First-principles data

| crystal | space group | system | method | remark | result |
|---|---|---|---|---|---|
| zinc-blende GaP | F-43m | Ru on Ga's site, charge -1, spin 1, about C3v symmetry, nucleus: Ga with 4 P at 2.34 to 2.37 Å, 3.85 Å from the atom with the most spin, mean of 6 alike | r2SCAN on HSE06 geometries | the ground state is unsure | net spin within the atom's Voronoi cell 0.029 electrons |
| Be on Ta's site in amorphous Ni50Ta50 | - | mean over sites | r2SCAN meta-GGA | not checked against measurements; a learned potential made the glass; only 2 sites gave a value; sites were chosen for an easy hop of the host's atom | migration barrier into a neighboring Ta vacancy 0.46 eV |